Computed values

[DFT (r2SCAN)] CsAu3S2 (space group P-3m1), Cl substituting for S, 1 in 12: total spin moment per cell = 1 μ_B, maximum spin magnetic moment on a single atom = 0.170 μ_B
[WC] Y2Pt2In(100) surface (space group #127), 7.7 Å thick film: work function = 2.85 eV
[hybrid DFT (HSE06)] Nb3Ru5B2 (space group #127), neutral boron vacancy defect, supercell size: 40 atoms: average DOS within approximately ±0.4 eV of the Fermi level = 0.228 states/eV per atom
[hybrid DFT (HSE06)] NiO2, two-dimensional crystal: computed largest gap near EF = 3.279 eV, computed gap between the highest occupied and lowest unoccupied levels = 3.279 eV
[DFT (r2SCAN)] SrRu2SiP (space group I4mm), Co substituting for Ru, 1 in 10: average DOS within approximately ±0.4 eV of the Fermi level = 0.393 states/eV per atom
[TM] Sc2Pt3CuSi4 (space group P-4m2), Co substituting for Pt (12-fold site), 1 in 12: average DOS within approximately ±0.4 eV of the Fermi level = 0.481 states/eV per atom
[optPBE-vdW] Pt2Ag, thin film exposing the (11-20) face, film thickness ~12 Å, {110}-oriented with respect to the parent cubic axes: work function = 5.13 eV
[HSEsol] Co3Pt(100) surface (space group #139), 7.2 Å thick film (remark: doubtful: the cells may be in different spin or electronic states, so their differences needn't come from the stated change): net magnetic moment μ = 1.62 Bohr magnetons per atom
[SOGGA11] MnFePt2Ni12 (space group #123), neutral hydrogen interstitial defect, supercell size: 32 atoms: average DOS within approximately ±0.4 eV of the Fermi level = 1.406 states/eV per atom, total spin moment per cell = 25.64 μ_B, maximum spin magnetic moment on a single atom = 3.003 μ_B
[MACE-MPA-0 (machine-learned potential)] Ag2SnTiS4 (space group #31), lithium replacing tin, 1 of 4 replaced: substitutional energy = -1.57 eV
[r²SCAN-L] Ta2W4Mo (space group R-3m), Re substituting for W (next to 3 Mo, 4 Ta and 7 W), 1 in 16 (remark: doubtful: it includes the strain energy of another functional's geometry): substitutional energy = -0.45 eV
[hybrid DFT (HSE06)] BaCaCdPAs (space group Cmc21), (100) surface, 8.7 Å film: surface energy σ = 0.84 J/m2
[DFT (LDA)] Li2TlCl3 (space group Immm), (010) surface, 7.7 Å film (remark: doubtful: it includes the strain energy of another functional's geometry): surface energy σ = 0.24 J/m2
[MACE-MPA-0 (machine-learned potential)] TaRh6Pt5 (space group Cmmm): mean atomic volume = 15.0 Å³ per atom
[SevenNet-0 (machine-learned potential)] Y3Sc5N8 (space group #12), neutral scandium interstitial, relative to the pure elements, supercell of 32 atoms: formation energy = 3.58 eV
[DFT (r2SCAN)] modified-fluorite RuO2, yttrium replacing ruthenium, 1 of 8 replaced: lattice parameter along the a axis = 4.920 Å, mean distance between the dopant and its 6 nearest neighbours = 2.219 Å, atomic volume change ΔΩ/Ω0 = 5.098 %
[DFT (r2SCAN)] cubic double perovskite Ba2UZnO6, osmium replacing uranium, 1 of 4 replaced: substitutional energy = 8.78 eV
[hybrid DFT (HSE06)] HfTaCN(11-20) surface (space group #166), 6.3 Å thick film: average DOS within approximately ±0.2 eV of the Fermi level = 0.341 states/eV per atom
[DFT (r2SCAN)] Ca2Ti2SO5 (space group #42): ΔHf = -3.15 eV/atom
[DFT (PBEsol)] ZrCuAl (space group P-6m2), (11-20) surface, 8.4 Å film: surface energy σ = 2.02 J/m2
[DFT (PBEsol)] Si3C2Ge(010) surface (space group #8), 7.8 Å thick film: surface energy σ = 1.39 J/m2
[hybrid DFT (HSE06)] LaFI2, yttrium replacing lanthanum in a sheet, 1 of 9 replaced: substitutional energy = 0.74 eV
[DFT (PBEsol)] Ti2MnRh2CuGa2 (space group P-4m2), neutral Rh-on-Cu antisite, 32-atom cell, from the pure elements: formation energy = -1.16 eV
[DFT (PBEsol)] Nb3AsP2 (space group Fdd2), (100) surface, 4.8 Å film: surface energy σ = 2.10 J/m2
[DFT (PBEsol)] CaMg4Ag2 (space group #136), neutral calcium vacancy defect, relative to the pure elements, supercell of 28 atoms: formation energy = 2.59 eV
[DFT (PBEsol)] Na4BeAlSi4O12Cl (space group I-4), neutral Si interstitial, 46-atom cell: total spin moment per cell = 2 μ_B, maximum spin magnetic moment on a single atom = 0.559 μ_B
[DFT (r2SCAN)] CrIr3 (space group #221): average DOS within approximately ±0.2 eV of the Fermi level = 0.661 states/eV per atom, Fermi-surface average of vF = 5.983 10⁵ m/s, near-EF spin polarization = 41.32 %, maximum spin magnetic moment on a single atom = 2.409 μ_B
[PBEsol+D3(BJ)] Ba4As2Se (space group #227): mean atomic volume = 41.9 Å³ per atom
[r²SCAN-L] LaPd4Ga (space group #65): average DOS within approximately ±0.4 eV of the Fermi level = 0.357 states/eV per atom
[hybrid DFT (HSE06)] BeAs2 (space group #14), neutral arsenic vacancy defect (site 1 of 4), As-rich case, periodic cell with 48 atoms (remark: doubtful: it includes the strain energy of another functional's geometry): formation energy = 3.28 eV
[DFT (r2SCAN)] Mn4CoPd2Ni (space group #139): average DOS within approximately ±0.4 eV of the Fermi level = 0.274 states/eV per atom, near-EF spin polarization = 7.01 %, maximum spin magnetic moment on a single atom = 3.840 μ_B
[DFT (PBEsol)] FeSc2SiGe (space group #44): mean atomic volume = 16.1 Å³ per atom